DFT results

compound & space group & method & result \\
\hline
PSbSc$_{4}$Te$_{2}$ & No. 10 & r²SCAN & reflectance (λ = 450 nm) 33 %; reflectance (λ = 550 nm) 33 %; reflectance (λ = 633 nm) 36 %; reflectance (λ = 650 nm) 36 % \\
UO$_{2}$(O$_{2}$)·4H$_{2}$O & No. 15 & r2SCAN+SOC & valence-band spin splitting 0.00 meV; coefficient α of the SOC-induced valence-band spin splitting 0.00 eV Å; CB spin splitting 0.00 meV; CB spin-splitting coefficient α 0.00 eV Å \\